DFT-HSE06 predicts that Pb2OF2(100) (P42/nmc) (12.3 Å film) has an E_vac − E_CBM of 2.74 eV. PBEsol+SOC gives KFrCl2(11-20) (R-3m) (4.7 Å film) an E_vac − E_CBM of 1.40 eV. DFT-r2SCAN predicts that Li2NaAsO4(010) (Pmn21) (10.4 Å film) has an E_vac − E_CBM of 1.69 eV. HSEsol predicts that In2Sr2O5(100) (C2/m) (14.4 Å film) has an E_vac − E_CBM of 2.13 eV. DFT-PBEsol predicts that Bi2SO6(001) (C2/c) (3.9 Å film) has an E_vac − E_CBM of 2.59 eV. DFT-HSE06 predicts that a neutral Te vacancy (site 2 of 4) in a sheet of WMo3Se4Te4 (72-atom cell) (remark: doubtful) has an E_vac − E_CBM of 4.36 eV. DFT-HSE06 gives AgK4Cl5(100) (I4) (4.8 Å film) an E_vac − E_CBM of 1.68 eV. HLE16 predicts that ZnCd3S3Se(010) (Cm) (6.1 Å film) has an E_vac − E_CBM of 4.31 eV. DFT-HSE06 predicts that a (001)-oriented film of FeF2 (about 10 Å thick) (remark: not the ground state; doubtful: the result may owe much to the strain of another method's geometry) has an E_vac − E_CBM of 2.78 eV. PBEsol+D3(BJ) gives the (110) surface of Sn5S6 (C2/m) (11.8 Å film) (remark: doubtful: the cells may differ in a second way, such as a distortion that only some of them made, so their differences needn't come from the stated change) an E_vac − E_CBM of 4.34 eV. HSEsol predicts that the (100) surface of Ba2CdBi2 (Cmc21) (7.5 Å film) has an E_vac − E_CBM of 3.20 eV. DFT (LDA) gives CdAg2GeSe2Te2(110) (Fmm2) (15.3 Å film) an E_vac − E_CBM of 4.55 eV. DFT-r2SCAN gives a 2D slab of PtSnZrS6 (Cm) (2 layers) an E_vac − E_CBM of 5.18 eV. WC gives ZrAl2PbO6(11-20) (P-3m1) (6.9 Å film) an E_vac − E_CBM of 3.32 eV. DFT-HSE06 predicts that AlCsSe2(001) (C2/c) (11.1 Å film) has an E_vac − E_CBM of 2.23 eV. r²SCAN+D3(BJ)-ATM gives YHOS(010) (P21/m) (7.7 Å film) an E_vac − E_CBM of 1.96 eV. DFT-r2SCAN predicts that AlIn3N2As2(010) (Cm) (3.6 Å film) has an E_vac − E_CBM of 3.68 eV. DFT (LDA) gives the (11-20) surface of B3P2As (P3m1) (9.8 Å film) an E_vac − E_CBM of 5.25 eV. DFT-r2SCAN predicts that ZnCd4Se2Te3(11-20) (R3m) (4.4 Å film) has an E_vac − E_CBM of 3.39 eV. DFT-r2SCAN gives the (11-20) surface of SrPtPoO6 (P312) (10.8 Å film) (remark: doubtful: the cell isn't fully relaxed) an E_vac − E_CBM of 5.69 eV. DFT-r2SCAN gives Cd2KCsP2(11-20) (P-3m1) (8.8 Å film) an E_vac − E_CBM of 2.32 eV. mTASK gives a 2D slab of Hf2SSe3 (Pmn21) (1 layer) an E_vac − E_CBM of 4.44 eV. DFT-r2SCAN gives Zn4STe3(100) (I-42m) (11.8 Å film) an E_vac − E_CBM of 3.54 eV. DFT-r2SCAN predicts that ULi4O5(110) (I4/m) (14.2 Å film) has an E_vac − E_CBM of 3.41 eV. HSE12 gives the (001) surface of BaAgInP2 (C2/m) (9.1 Å film) an E_vac − E_CBM of 2.16 eV. DFT-PBEsol gives the (001) surface of CaSe2O5 (C2/c) (5.4 Å film) an E_vac − E_CBM of 2.77 eV. DFT (LDA) gives a 2D slab of BiSF (Pnma) (3 layers) an E_vac − E_CBM of 4.54 eV. DFT-HSE06 predicts that CuSbS2(001) (C2/c) (10.6 Å film) (remark: doubtful) has an E_vac − E_CBM of 4.62 eV. Experimentally, CuSbS2 (Pnma) has an electron affinity of 3.43 eV (XPS). HISS gives CoPSe(010) (Pca21) (11.1 Å film) an E_vac − E_CBM of 4.08 eV. DFT-HSE06 gives the (10-10) surface of Li2TeF6 (P-31m) (13.1 Å film) an E_vac − E_CBM of 1.77 eV. r²SCAN+SOC predicts that InCdAsS(11-20) (R3m) (10.6 Å film) has an E_vac − E_CBM of 4.13 eV. DFT (LDA) predicts that K2SCl4Br2(101) (I4/m) (22.7 Å film) has an E_vac − E_CBM of 4.52 eV.